We ran hybrid DFT (HSE06) on Rh on Ga's site in GaAl3P4 [P-43m] (an ordered alloy) and found that its shortest Rh–P bond length, q = +2 is 2.27 Å, its Rh dopant offset from the lattice site at q = +2 is 0.01 Å, its shortest Rh–P bond length, q = +1 is 2.29 Å, its Rh dopant offset from the lattice site at q = +1 is 0.08 Å, its shortest Rh–P bond length, q = 0 is 2.32 Å and its Rh dopant offset from the lattice site at q = 0 is 0.00 Å.
We ran r2SCAN on r2SCAN+rVV10 geometries on a Cl atom (bonded to Si, and to La of the surface) of intact adsorbed SiMe3Cl on clean hexagonal La2O3(0001) (coverage 0.83 per nm²) (remark: at best metastable, as a reacted form is lower; a little less sure, as it converged slowly) and found that its Bader charge of Cl with the core hole (hole charge included) is -0.01 e and its change in adsorbate Bader electron population from the ground state to the core-hole state (overestimates electron transfer) is 0.10.
We ran HSE06 on r2SCAN+rVV10 geometries on rock salt AlN with Zn on 16.7% of the cation sites and Ge on 16.7% of the cation sites (stress-free, one quasi-random Al32Zn8Ge8N48 cell) (remark: this method missed its lab check) and found that its computed band gap E_g (counting any defect levels) is 3.08 eV.
When an In atom (bonded to 6 O; to 5 O without the defect; 3.83 Å from the defect) at an O vacancy (charge +2; the missing O was bonded to 2 In and 1 Ga; nearest metals Ga at 2.1 Å, In at 2.4 Å, In at 2.4 Å, Zn at 2.9 Å and In at 3.5 Å) in a-In–Ga–Zn–O with cation ratio In:Ga:Zn = 10:1:1 is calculated with HSE06 on r2SCAN geometries (remark: such values missed their lab check, which had only other elements; a learned potential made the glass), the C_Q(¹¹⁵In) is 314 MHz.
We ran hybrid DFT (HSE06) on a potassium dopant on an aluminum site in AlN (charge +1, spin 3/2, about C3v symmetry) (remark: a state with opposed spins is lower; the ground state is unsure) and found that its summed spin population Σρ(Al) is 0.01 electrons, its summed spin population Σρ(K) is 0.13 electrons and its summed spin population Σρ(N) is 2.86 electrons.
We ran rev-vdW-DF2//r2SCAN+rVV10 on CF on trimethylsilylated α-cristobalite SiO2(101) (2.4 OSiMe3 and 2.4 OH per nm²) (coverage 0.61 per nm², reacted: C2H3F (with CH3 from the surface, on Si)) (remark: not checked against measurements; one of several forms of this termination; other products may be lower) and found that its reactive chemisorption energy, gas-phase reference (negative = exothermic) is -3.19 eV.
We ran DFT (r2SCAN) on Pt on Nb's site in NbAl3 [I4/mmm] and found that its net Bader charge of platinum is -2.97 e, its local magnetic moment on Pt is 0 Bohr magnetons, its relaxation volume is -1.5 Å^3 and its minimum Pt-Al distance is 2.52 Å.
When Ga interstitial near the amorphous Al2O3/amorphous InGa3Zn2O8 interface (6.8 Å into the amorphous InGa3Zn2O8 from interface 1, bonded to 4 O at charge +3, bonded to 1 In + 3 O at charge +1) is calculated with DFT (r2SCAN) (remark: one site in one model; includes a wider rearrangement of the stack; not converged with the cell's size; the same calculation in HSE06 missed its lab check), the U_eff (q = +2) is -2.18 eV.
We ran DFT (r2SCAN) on La on Hf's site next to N on O's site in HfO2 [Pca21] (charge +2, at a 3-fold site of O, C1 symmetry, local vibrational mode: the only one, mainly a stretch of O-N) (remark: its lab check passed, but had no case like this) and found that its mode frequency (harmonic) is 934 cm-1, its localised-mode wavenumber in the harmonic approximation for ¹⁵N rather than ¹⁴N on the defect's N site is 916 cm-1 and its harmonic wavenumber after ¹⁶O → ¹⁸O isotopic substitution of one oxygen atom 1.45 Å from the defect's nitrogen is 917 cm-1.
When an In atom (bonded to 6 O at 2.09 to 2.27 Å) in a-In–Ga–Zn–O with cation ratio In:Ga:Zn = 4:1:1 (defect-free, quenched sample 6) is calculated with DFT (r2SCAN) (remark: such values missed their lab check, which had only other elements; a learned potential made the glass), the C_Q(¹¹⁵In) is 153 MHz and the asymmetry parameter of the nuclear quadrupole interaction is 0.56.
We ran RPBE on Mn substituting for Ru at the coincidence interface of RuAl(110) with Ta-terminated WC-type TaN(0001) (one solute atom per 1.51 nm², matched at 6:10 surface cells, rotated by 24.7°, TaN strained by 1.6% and -0.5%) (remark: the same calculation in r2SCAN missed its lab check; an idealized interface, with no sites tried inside the TaN; the conductor would break within itself first) and found that its Rice-Wang change in cleavage work per impurity atom (negative when embrittling), impurity left on the RuAl side of the cleaved interface is -0.47 eV.
When an oxygen–titanium defect pair (O_S–Ti_Mo) in molybdenite (MoS2) [P63/mmc] (2H polytype, at the measured lattice, charge -1, Cs symmetry, local vibrational mode: the highest of 3) is calculated with hybrid DFT (HSE06), the mode frequency (harmonic) is 563 cm-1.